DFT results

compound	system	method	mean length of the stretching bonds [Å]	Cartesian force constant between the bond's two atoms (along the bond) [eV/Å²]	hydrogen-bond length from H to Br [Å]
alpha-cristobalite SiO2 (101) surface carrying 4.9 × 10¹⁴ single silanols/cm²	band of the O-H stretch of weakly hydrogen-bonded OH bonded to Si (the lower in wavenumber of 2 such; one mode per cell) at the reacting site before the step O-HfBr3* + H → O-HfBr2* + HBr (earlier: HfBr4 binds at O-H and loses Br as HBr), slab model with a cell area of 1.6 nm²	r2SCAN+rVV10	0.969	45.1	2.40